Simulation summary

1. a Si dangling bond (backed by two Si and one O) near the interface of SiO2 on Si(001) (model 3), 0.7 Å into the Si from interface 2, total charge 0, reaction: Si• + H2 → Si-H + H: RPBE + transition-state theory with a kT/h prefactor (remark: one path at one site in one model; the released atom ends up bonded, not free; the same calculation in HSE06 missed its lab check) log10 of the ZPE-corrected forward rate constant in s⁻¹ at 125 °C 10.0, log10 of the ZPE-corrected forward rate constant in s⁻¹ at 400 °C 11.4
2. Si dangling bond back-bonded to two O atoms and one Si atom near the SiO₂/Si₀.₇₅Ge₀.₂₅(110) interface (Si₀.₇₅Ge₀.₂₅ strained to Si), 1.4 Å into the amorphous SiO2 from interface 1, total charge 0, reaction: Si• + NH3 → Si-NH2 + H: HISS + transition-state theory with a kT/h prefactor (remark: one path at one site in one model; the released atom ends up bonded, not free; an end point may not be fully relaxed; more than one step, with one saddle converged; not checked against measurements) log10 of the ZPE-corrected forward rate constant in s⁻¹ at 125 °C 11.0, log10 of the ZPE-corrected forward rate constant in s⁻¹ at 400 °C 12.0